Relaxed structures from a DFT study of the aqueous equilibrium [AsO2(C2H3O2)(OH)]⁻ ⇌ [AsO3(C2H3O2)]²⁻ + H⁺; ligand, in any protonation state: acetate

They can include metastable forms and fragments. Learned potentials proposed many of the starting structures.

A dissolved species (1 As, 2 C, 3 H and 5 O atoms, charge -2, singlet), relaxed in B3LYP-D4 in a continuum of water:
11
pbc="F F F"
As 0.765 -1.54 -0.676
O -0.602 -0.238 -1.031
C -0.962 0.826 -0.334
C -0.225 1.147 0.939
O -1.888 1.523 -0.748
H -0.304 0.301 1.636
H 0.844 1.29 0.722
H -0.64 2.052 1.397
O 2.182 -0.649 -0.656
O 0.525 -2.491 -2.031
O 0.306 -2.222 0.781

A dissolved species with 12 outer waters (1 As, 2 C, 27 H and 17 O atoms, charge -2, singlet), relaxed in B3LYP-D4 in a continuum of water:
47
pbc="F F F"
As 0.25 -0.611 0.363
O -0.918 0.809 0.134
C -1.039 1.961 0.776
C -0.208 2.211 1.997
O -1.856 2.771 0.342
H -0.529 1.518 2.79
H 0.85 1.999 1.787
H -0.332 3.246 2.334
O 1.754 0.009 -0.064
O -0.423 -1.65 -0.776
O 0.128 -1.121 1.947
O -4.054 -0.036 0.877
H -3.873 0.915 0.83
H -3.683 -0.396 0.032
O -2.714 1.827 -2.144
H -3.428 2.367 -2.512
H -2.497 2.22 -1.265
O -2.978 -0.917 -1.512
H -2.886 0.004 -1.838
H -2.062 -1.184 -1.25
O -0.273 1.565 -3.482
H -1.151 1.67 -3.053
H -0.099 0.595 -3.472
O 1.619 2.327 -1.555
H 1.665 1.511 -1.004
H 0.95 2.106 -2.242
O 3.384 0.719 1.925
H 2.757 0.458 1.193
H 3.561 1.66 1.778
O -2.411 -0.943 2.978
H -2.973 -0.63 2.236
H -1.504 -1.007 2.594
O 2.918 -1.439 -2.07
H 2.569 -0.901 -1.315
H 2.182 -1.387 -2.713
O 1.533 -3.643 -0.862
H 2.19 -3.048 -1.283
H 0.732 -3.069 -0.841
O 0.353 -1.13 -3.29
H -0.087 -1.763 -3.876
H 0.029 -1.344 -2.37
O 1.852 -3.343 1.956
H 1.255 -2.568 2.062
H 1.818 -3.515 0.99
O 2.153 0.38 4.37
H 2.597 0.504 3.496
H 2.881 0.293 5.003
